{"formula": "amorphous gallium-zinc oxide (1:2 Ga:Zn)", "case": "24 Ga atoms, defect-free, quenched sample 2", "xc": "HSE06 on r2SCAN geometries", "remark": "such values missed their lab check; a learned potential made the glass", "average magnitude of the ⁷¹Ga quadrupole coupling constant C_Q over all Ga atoms [MHz]": 17.5, "mean gallium-71 quadrupolar coupling magnitude C_Q for the 22 atoms with 4 oxygen nearest neighbours [MHz]": 17.3}
{"formula": "F⁻-induced Ta–N scission under aqueous conditions in the TaO(OH)2-NHTaO(OH)2 cluster model of an oxidized tantalum nitride surface", "case": "3 further explicit waters, etchant at 1 mol/L, a path on which the metal first binds the new group", "xc": "PBE0-D3(BJ)/SMD//B3LYP-D4", "remark": "this method missed its lab check; the metal has fewer neighbors than in many solids, so may react far more easily than its film; the metal may hold too few waters; ωB97M-V's barriers on metals are below measured ones; forms with a further bridge, which can be much lower, were left out", "Gibbs free energy barrier at 25 °C (largest rise from the reactants or any preceding minimum) [kJ/mol]": 41.9, "log10 of the Eyring rate constant per bond (s⁻¹) at 25 °C and 1 M etchant": 5.5}
{"formula": "the reaction CH3CHCHC(CH3)O* → CH3CCHC(CH3)O* + H* on Co/Si-terminated CoSi(100)", "xc": "optB88-vdW//rev-vdW-DF2", "remark": "not checked against measurements", "ΔE of reaction with adsorbates at infinite separation [eV]": 0.68}
{"formula": "amorphous In-Ga-Zn oxide (In:Ga:Zn = 1:3:2)", "case": "Ga atom (neighbours O at 1.84, 1.85 and 1.90 Å; H at 1.53 Å; nearest metal Ga at 2.83 Å; 1.53 Å from the defect) at an O vacancy holding one H (charge -1; as H on metal; the missing O was bonded to 3 Ga; nearest metals Ga at 1.6 Å, Ga at 1.8 Å, Ga at 2.1 Å, Ga at 3.4 Å and Ga at 3.6 Å)", "xc": "HSE06 on r2SCAN geometries", "remark": "such values missed their lab check; a learned potential made the glass; metals trap two of the electrons, and in HSE06 such forms are almost never as stable as charge +1", "nuclear quadrupole coupling constant C_Q of ⁷¹Ga [MHz]": -30.4, "asymmetry parameter of the nuclear quadrupole interaction": 0.70}